Within hybrid DFT (HSE06), Ge5Se3S3 (space group Cm) (remark: doubtful: it includes the strain energy of another functional's geometry) is found to have a ΔH_mix relative to Ge5Se6 (C2/m) and Ge5S6 (C2/m) of 5.517 meV/atom.